Computed values

HSE gives a K interstitial complexed with a C substitutional on Si in alpha-quartz silica in P3$_{2}$21 (charge 0, spin 1/2, about C1 symmetry, nucleus: K with 7 O at 2.35 to 2.80 Å and 1 C at 3.04 Å, part of the defect, 3.04 Å from the atom with the most spin) (remark: the isotropic part lacks core polarization) a ³⁹K hyperfine tensor eigenvalue smallest in magnitude of 3.15 MHz, a ³⁹K hyperfine tensor eigenvalue middle in magnitude of 3.19 MHz and a principal hyperfine constant A of ³⁹K with the greatest absolute value of 3.88 MHz.